Compound; Functional; Remark; Result
gas-phase reaction TaI5 + HF → TaFI4 + HI; ωB97M(2)//PBE0-D3(BJ); "not checked against measurements; the barrier from the reactants' complex may be much higher"; activation enthalpy at 298 K (one step, from separated reactants) 11.8 kJ/mol
gas-phase ligand exchange between SnCl4 and Al(C2H5)3 to form Sn(C2H5)Cl3 and Al(C2H5)2Cl; PW6B95-D3(BJ)//ωB97X-D3(BJ); not checked against measurements; activation enthalpy at 298 K (from separated reactants, singlet path) -18.3 kJ/mol
gas-phase reaction SbH2(NHtBu) → SbH + tBuNH2; r²SCAN-D4//PBE0-D3(BJ); "not checked against measurements; the products need a change of spin"; activation enthalpy at 298 K (one step) 159.7 kJ/mol
gas-phase reaction W(OEt)5 → WH(OEt)4 + MeCHO; r²SCAN-D4//PBE0-D3(BJ); "not checked against measurements; the saddle lies below the separated products"; activation enthalpy at 298 K (one step) 150.0 kJ/mol